formula; symmetry; method; result
Lu2Zr2Ag; I4/mmm; PBEsol; computed band gap 0.00 eV
LiSrAs; P63/mmc; PBEsol; hole mass (harmonic mean over directions) 0.200 m_e